Calculated properties

We ran LDA on TiCoNiZn (space group F-43m) and found that its electronic DOS in a window of about ±0.2 eV centered on the Fermi energy is 0.885 states/eV per atom and its Fermi velocity averaged over the Fermi surface is 2.726 10⁵ m/s.
We ran HISS on a film, in (100) orientation, of Co₃Ni₂Pt (thickness ≈ 11 Å, indices referred to the ordered cell) (remark: doubtful: the k-mesh, or the interpolation on it, may be too coarse) and found that its work function φ is 4.23 eV.